Calculated properties

| crystal | symmetry | case | functional | surface energy per unit area [J m-2] |
|---|---|---|---|---|
| ThNi2Si2 | P4/nmm | (100) surface, no spin | r²SCAN | 1.77 |